First-principles data

Within RPBE, ZnAlPS in R3m, No. 160 (compare: mixture) is found to have a volume in RPBE of 21.09 Å³ per atom and a formation energy in RPBE of -0.714 eV per atom.
CaFe3Al9 in C2/m, No. 12 (compare: mixture) was studied in RPBE, where its volume in RPBE equals 15.64 Å³ per atom, its formation energy in RPBE equals -0.294 eV per atom and its largest moment on an atom in RPBE equals 1.55 μB.